Computed values

formula  symmetry  functional  remark  energy of mixing ΔE_mix (reference states: Bi2Sn2O7 and Sb2Sn2O7, both in space group Fd-3m) [meV atom⁻¹]
BiSb3Sn4O14  R-3m  GGA-PBE  doubtful: the cell and its end members may not have kept one structure  -0.909
Bi3SbSn4O14  R-3m  BLYP  doubtful: it includes the strain energy of another functional's geometry  -0.730